Computed values

compound	symmetry	functional	result
Cu₂PS₅	P1	r2SCAN+rVV10	electron effective mass for density of states calculations 2.2 m₀; 300 K effective density of conduction-band states NC 8e+19 per cm³; E(next same-spin CB) − E(lowest CB) 1.65 eV; effective hole mass 2.1 m₀; hole DOS mass mdh 3.6 m₀; valence-band effective DOS at 300 K 1.7e+20 per cm³
SrAcAl₃O₇	Cmm2	DFT (r2SCAN)	electron effective mass for density of states calculations 0.42 m₀; 300 K effective density of conduction-band states NC 6.7e+18 per cm³; energy separation between the two lowest conduction bands 1.38 eV; effective hole mass 5.6 m₀; hole DOS mass mdh 6.4 m₀; valence-band effective DOS at 300 K 4.1e+20 per cm³
Li₅SbS₄Cl₂	Amm2	DFT (r2SCAN)	electron effective mass for density of states calculations 2.9 m₀; 300 K effective density of conduction-band states NC 1.3e+20 per cm³; energy separation between the two lowest conduction bands 1.56 eV; effective hole mass 2.9 m₀; hole DOS mass mdh 4.1 m₀; valence-band effective DOS at 300 K 2.1e+20 per cm³
Cd₂Sb₂O₇	Imma	DFT (r2SCAN)	electron effective mass for density of states calculations 0.23 m₀; 300 K effective density of conduction-band states NC 2.7e+18 per cm³; energy separation between the two lowest conduction bands 3.29 eV; effective hole mass 2.2 m₀; hole DOS mass mdh 2.1 m₀; valence-band effective DOS at 300 K 7.7e+19 per cm³
CaZnP	C2/m	DFT (r2SCAN)	electron effective mass for density of states calculations 2.8 m₀; 300 K effective density of conduction-band states NC 1.2e+20 per cm³; energy separation between the two lowest conduction bands 0.34 eV; effective hole mass 0.76 m₀; hole DOS mass mdh 1.4 m₀; valence-band effective DOS at 300 K 3.9e+19 per cm³
Ba2BiFeO6	Fm-3m	r2SCAN+U	electron effective mass for density of states calculations 0.24 m₀; 300 K effective density of conduction-band states NC 3e+18 per cm³; E(next same-spin CB) − E(lowest CB) 1.40 eV; effective hole mass 0.69 m₀; hole DOS mass mdh 1.8 m₀; valence-band effective DOS at 300 K 5.9e+19 per cm³
RbKAgAs	Ama2	r2SCAN+rVV10	electron effective mass for density of states calculations 0.64 m₀; 300 K effective density of conduction-band states NC 1.3e+19 per cm³; energy separation between the two lowest conduction bands 0.04 eV; effective hole mass 3.8 m₀; hole DOS mass mdh 6.0 m₀; valence-band effective DOS at 300 K 3.7e+20 per cm³
hexagonal YFeO₃	P6₃/mmc	r2SCAN+U	electron effective mass for density of states calculations 15 m₀; 300 K effective density of conduction-band states NC 1.4e+21 per cm³; E(next same-spin CB) − E(lowest CB) 0.00 eV; effective hole mass 4.4 m₀; hole DOS mass mdh 13 m₀; valence-band effective DOS at 300 K 1.1e+21 per cm³
Ag₂NbO₂(PO₄)	C2/m	DFT (r2SCAN)	electron effective mass for density of states calculations 0.70 m₀; 300 K effective density of conduction-band states NC 1.5e+19 per cm³; energy separation between the two lowest conduction bands 0.40 eV; effective hole mass 11 m₀; hole DOS mass mdh 15 m₀; valence-band effective DOS at 300 K 1.5e+21 per cm³
NpV2O6	C2/m	r2SCAN+U	electron effective mass for density of states calculations 8.4 m₀; 300 K effective density of conduction-band states NC 6.1e+20 per cm³; E(next same-spin CB) − E(lowest CB) 0.03 eV; opposite-spin CB edge relative to the overall CB minimum 0.90 eV; effective hole mass 3.5 m₀; hole DOS mass mdh 3.3 m₀
LiSr₂TcN₄	P2₁/m	DFT (r2SCAN)	electron effective mass for density of states calculations 0.93 m₀; 300 K effective density of conduction-band states NC 2.3e+19 per cm³; energy separation between the two lowest conduction bands 0.93 eV; effective hole mass 2.0 m₀; hole DOS mass mdh 4.4 m₀; valence-band effective DOS at 300 K 2.3e+20 per cm³
Sr₂ZnSnS₅	Cmc2₁	DFT (r2SCAN)	electron effective mass for density of states calculations 0.30 m₀; 300 K effective density of conduction-band states NC 4.1e+18 per cm³; energy separation between the two lowest conduction bands 0.51 eV; effective hole mass 0.84 m₀; hole DOS mass mdh 0.94 m₀; valence-band effective DOS at 300 K 2.3e+19 per cm³
SrCe₂PN₅	I4/mcm	DFT (r2SCAN)	electron effective mass for density of states calculations 8.0 m₀; 300 K effective density of conduction-band states NC 5.7e+20 per cm³; energy separation between the two lowest conduction bands 0.00 eV; effective hole mass 0.60 m₀; hole DOS mass mdh 0.58 m₀; valence-band effective DOS at 300 K 1.1e+19 per cm³
ordered Mg₀.₅Zn₀.₅S	Pmn2₁	DFT (r2SCAN)	electron effective mass for density of states calculations 0.25 m₀; 300 K effective density of conduction-band states NC 3.1e+18 per cm³; energy separation between the two lowest conduction bands 0.48 eV; effective hole mass 1.3 m₀; hole DOS mass mdh 1.9 m₀; valence-band effective DOS at 300 K 6.5e+19 per cm³
RaClF	P4/nmm	r2SCAN+rVV10	electron effective mass for density of states calculations 0.57 m₀; 300 K effective density of conduction-band states NC 1.1e+19 per cm³; energy separation between the two lowest conduction bands 0.16 eV; effective hole mass 2.5 m₀; hole DOS mass mdh 2.7 m₀; valence-band effective DOS at 300 K 1.1e+20 per cm³
PbInAlCl6	P312	r2SCAN+rVV10	electron effective mass for density of states calculations 1.0 m₀; 300 K effective density of conduction-band states NC 2.5e+19 per cm³; energy separation between the two lowest conduction bands 0.98 eV; effective hole mass 1.0 m₀; hole DOS mass mdh 1.5 m₀; valence-band effective DOS at 300 K 4.8e+19 per cm³